DFT results

Calculations on the Al_B–Be_B center in hexagonal BN (at the measured lattice, charge 0, spin 1/2, about C1 symmetry, nucleus: B with 3 N at 1.41 to 1.44 Å, 1.41 Å from the atom with the most spin) with DD-PBE0 on HSE06 geometries yield an isotropic ¹¹B hyperfine coupling a of -24.5 MHz, an axial ¹¹B hyperfine coupling b (A∥ = a + 2b) of 3.56 MHz, a quadrupole coupling eQVzz/h of ¹¹B of 3.86 MHz and a net spin on the atom (in its Voronoi cell) of -0.001 electrons.